Q: What does r2SCAN+rVV10 give for the reaction SnCl4 → SnCl3* + Cl* (opening one of the surface's Si-O bonds) on dehydrated a-SiO2 (1.4 free OH nm⁻², strained and exposed Si) (simulation cell cross-section 1.45 nm²) (remark: an unconfirmed saddle; one patch of a glass that a learned potential made; the slab has a lower form)?
A: The Bader charge of the reacting Si atom at the transition state is 3.31 e, the Bader charge of the reacting O atom at the transition state is -1.62 e, the Bader charge of the reacting Sn atom at the transition state is 2.13 e and the Bader charge of the reacting Cl atom at the transition state is -0.54 e.